Simulation summary

B3LYP-D4/C-PCM with no outer waters run on aqueous [Ru(C3H4N2)3(H2O)3]³⁺, octahedral, doublet, ligand bound by 3 ring N, protonated at ring N ×3; ligand, in any protonation state: imidazole finished: shortest bond length from Ru to the ligand's ring N = 2.010 Å, longest bond length from Ru to the ligand's ring N = 2.044 Å, shortest bond length from Ru to water = 2.107 Å, longest bond length from Ru to water = 2.143 Å